Calculated properties

| Formula | Symmetry | Case | Theory | Remark | Formation energy per atom [eV atom⁻¹] | experiment |
|---|---|---|---|---|---|---|
| SrPbAsI | Pmm2, No. 25 | - | PET-MAD-S 1.6+D3(BJ) (machine-learned potential) | - | -0.86 | - |
| intermetallic GdLaRh2Hg4 | Cmcm, No. 63 | - | PBE+U | - | -0.39 | - |
| LiAlTaP3 (lithium aluminum tantalum phosphide) | Ama2, No. 40 | - | DFT-PBEsol | - | -0.32 | - |
| YScGaN3 (yttrium scandium gallium nitride) | C2/m, No. 12 | - | optB88-vdW | doubtful: it includes the strain energy of another functional's geometry | -1.55 | - |
| intermetallic Ca2MgPdHg | Imm2, No. 44 | - | DFT-PBEsol | - | -0.53 | - |
| Mg5STe4 | I4/mmm, No. 139 | - | vdW-DF-C09 | - | -1.01 | - |
| CdSn3O4 (cadmium tin oxide) | P4mm, No. 99 | - | MACE-MPA-0 (machine-learned potential) | doubtful: it includes the strain energy of another functional's geometry | -1.26 | - |
| Fe3TlTe3 (iron thallium telluride) | P63/m, No. 176 | - | PW91 | doubtful: it includes the strain energy of another functional's geometry | -0.13 | - |
| ZnMn2Si2 (zinc manganese silicide) | Pmma, No. 51 | - | DFT-PBE | - | -0.20 | - |
| Sr2HfPbO6 (strontium hafnium lead oxide) | Fm-3m, No. 225 | - | MACE-MPA-0 (machine-learned potential) | - | -2.65 | - |
| intermetallic Fe2CoPt | Cmmm, No. 65 | - | DFT-PBE | - | -0.07 | - |
| PbPdO2 (lead palladium oxide) | Imma, No. 74 | - | SevenNet-l3i5 (machine-learned potential) | - | -0.81 | - |
| orthorhombic MgSiN2 | Pna21 | - | MACE-MPA-0+D3(BJ) (machine-learned potential) | - | -1.37 | - |
| TiSnSe4 (titanium tin selenide) | P2/m, No. 10 | - | DFT-PBEsol | doubtful: it includes the strain energy of another functional's geometry | -0.72 | - |
| NbFeB (niobium iron boride) | P-62m, No. 189 | - | MS2 | doubtful: it includes the strain energy of another functional's geometry | -0.54 | - |
| AlPb2BiO6 (aluminum lead bismuth oxide) | Fm-3m, No. 225 | - | DFT-PBE | - | -1.39 | - |
| Pb2SnTiO6 (lead tin titanium oxide) | P4mm, No. 99 | starting from the P4mm structure | MACE-MPA-0 (machine-learned potential) | - | -2.00 | - |
| HfTi3O8 (hafnium titanium oxide) | Pmmm, No. 47 | - | SevenNet-0 (machine-learned potential) | - | -3.16 | - |
| LaNi2BiSi (lanthanum nickel bismuth silicide) | I4mm, No. 107 | - | PET-OMat-S (machine-learned potential) | - | -0.54 | - |
| TaSi4C5 | R3m, No. 160 | - | PET-OMAD-S (machine-learned potential) | - | -0.11 | - |
| LaB4 (lanthanum boride) | P4/mbm, No. 127 | - | DFT-PBE | doubtful: it includes the strain energy of another functional's geometry | -0.54 | - |
| Zn2SeTe | P2 | - | DFT-r2SCAN | doubtful: it includes the strain energy of another functional's geometry | -0.51 | - |
| AuBiSe2 | P3m1 | - | revPBE+D3(BJ) | - | 0.11 | - |
| ZnSe | P4/nmm | - | PBE+D3(BJ) | - | -0.49 | ZnSe (F-43m): formation enthalpy = -38 kcal/mol (298 K) |